Calculated properties

Compound  Case  Theory  Remark  Result
GaN  (Si_Ga–H_i) defect complex, charge state 0  DFT (r2SCAN)  such values missed their lab check  initial-state N 1s core-level shift ΔEB with respect to the perfect crystal for the atom at 1.8 Å from the defect centre 0.17 eV; initial-state contribution to the N 1s XPS binding-energy shift from the pristine crystal, averaged over 2 atoms 1.9 Å from the defect centre 0.00 eV; initial-state N 1s core-level shift ΔEB with respect to the perfect crystal for the atom at 2.7 Å from the defect centre 0.24 eV; initial-state N 1s core-level binding-energy shift relative to the perfect crystal (single atom 2.9 Å from the defect center, lower value of the 2 inequivalent sites at that distance) -0.21 eV; initial-state N 1s core-level binding energy shift relative to the pristine crystal, averaged over 2 atoms at 2.9 Å from the defect center (higher value of 2 inequivalent site types at that distance) -0.07 eV
adsorbed SiH on the (111) surface of nickel  slab area 0.85 × 10⁻¹⁴ cm² per cell  rev-vdW-DF2  not checked against measurements  integral formation energy per adsorbate at 1.2 nm⁻², SiH4(g)/H2(g) references -1.22 eV; integral formation energy per adsorbate at 4.7 nm⁻², SiH4(g)/H2(g) references -1.27 eV; integral formation energy per adsorbate at 7.1 nm⁻², SiH4(g)/H2(g) references -1.28 eV; integral formation energy per adsorbate at 9.4 nm⁻², SiH4(g)/H2(g) references -1.28 eV; integral formation energy per adsorbate at 11.8 nm⁻², SiH4(g)/H2(g) references -1.10 eV; integral formation energy per adsorbate at 18.9 nm⁻², SiH4(g)/H2(g) references -0.20 eV
gas-phase bond cleavage in MoSF⁻ yielding MoS + F⁻  -  ωB97M-V//ωB97X-D3(BJ)  not checked against measurements; a ground state's spin is unsure  reaction energy for dissociation at 0 K 4.04 eV
perovskite SrTiO3 supercell of 8 formula units with 1 Ti replaced by In and another 1 by Ta  most favorable arrangement found, cell and ions relaxed, space group Cm (No. 8), referred to pseudo-cubic axes a ≤ b ≤ c  DFT (LDA)  the same calculation in PBEsol on the r2SCAN+rVV10 structure missed its lab check; functionals give different space groups  electronic dielectric constant along a 5.59; high-frequency dielectric constant along b 5.75; optical-frequency dielectric constant for E ∥ c 5.75